Calculated properties

DFT-PBEsol run on LaLuY2O6 [Pm], +1% uniaxial strain along [100] finished: theoretical smallest direct gap = 4.035 eV
DFT-HSE06 run on Pt2CsFr3H4 [Amm2], biaxially strained by +3% in the (100) plane finished: theoretical smallest direct gap = 2.033 eV